Simulation summary

- K4Hf3Ti9N16 [P4mm]: DFT (r2SCAN) bulk modulus 174 GPa